DFT results

Q: What does LDA give for the (001) facet of Y2GaTe in Cmcm, #63 (8.2 Å thick film)?
A: The DOS near EF (about ±0.2 eV) is 0.893 states/eV per atom.

Q: What does LDA give for the (100) facet of Sc3Ir2Cu in Cmmm, #65 (6.8 Å thick film)?
A: The DOS near EF (about ±0.2 eV) is 0.638 states/eV per atom.

Q: What does r2SCAN-L give for the (010) facet of Cu2SnS3 in Imm2, #44 (17.1 Å thick film)?
A: The DOS near EF (about ±0.2 eV) is 0.040 states/eV per atom.

Q: What does LDA give for the (100) surface of VO2 in I4/m (5.0 Å film)?
A: The DOS near EF (about ±0.2 eV) is 0.586 states/eV per atom, the degree of spin polarisation around EF is 90.56 % and the highest spin magnetic moment among all atomic sites is 1.379 μ_B.

Task: estimate the r2SCAN result for a (010) film of IrRh2In3 (about 13 Å thick ({110} on the underlying cubic axes), with Tl for the outermost In).
Answer: DOS near EF (about ±0.2 eV) 0.477 states/eV per atom

Task: estimate the vdW-DF3-opt2 result for ZrPd2In in P4/mmm.
Answer: DOS near EF (about ±0.2 eV) 0.618 states/eV per atom and mean Fermi velocity ⟨vF⟩ 3.668 10⁵ m/s

Task: estimate the HSE06+D3(BJ) result for a 2D slab of ScHf3Te8 in C2/m, #12 (2-layer-thick film).
Answer: DOS near EF (about ±0.2 eV) 0.194 states/eV per atom

Q: What does PBEsol give for the (101) facet of Ir5Rh4Co in P4/mmm, #123 (10.6 Å thick film)?
A: The DOS near EF (about ±0.2 eV) is 1.304 states/eV per atom, the degree of spin polarisation around EF is -2.25 % and the highest spin magnetic moment among all atomic sites is 1.423 μ_B.

Q: What does r2SCAN give for the (001) facet of Rh5NiIn6 in P2/m, #10 (13.7 Å thick film)?
A: The DOS near EF (about ±0.2 eV) is 0.402 states/eV per atom.

Q: What does r2SCAN give for the (100) facet of NbSn2 in I4/mmm, #139 (9.1 Å thick film)?
A: The DOS near EF (about ±0.2 eV) is 0.750 states/eV per atom.

Task: estimate the HISS+SOC result for the (110) facet of TiPtAu in I4mm, #107 (9.4 Å thick film).
Answer: DOS near EF (about ±0.2 eV) 0.358 states/eV per atom

Q: What does r2SCAN give for the (100) facet of ScZr2Ni2 in P4/mbm, #127 (14.5 Å thick film)?
A: The DOS near EF (about ±0.2 eV) is 0.903 states/eV per atom.

Q: What does r2SCAN give for the (001) facet of V2Pd5 in C2/c, #15 (10.5 Å thick film)?
A: The DOS near EF (about ±0.2 eV) is 0.788 states/eV per atom, the degree of spin polarisation around EF is 36.71 % and the highest spin magnetic moment among all atomic sites is 2.071 μ_B.

Q: What does PBEsol give for the (100) facet of ZrMnPt2 in I4/mmm, #139 (6.0 Å thick film)?
A: The DOS near EF (about ±0.2 eV) is 0.950 states/eV per atom, the degree of spin polarisation around EF is -21.56 % and the highest spin magnetic moment among all atomic sites is 4.207 μ_B.

Task: estimate the PBEsol result for the (010) facet of HfTiN2 in Pmmn, #59 (8.7 Å thick film).
Answer: DOS near EF (about ±0.2 eV) 0.420 states/eV per atom

Task: estimate the r2SCAN result for the (110) surface of Sc3RhCo2 in P4/mmm (8.8 Å film).
Answer: DOS near EF (about ±0.2 eV) 0.626 states/eV per atom, degree of spin polarisation around EF -25.39 % and highest spin magnetic moment among all atomic sites 1.469 μ_B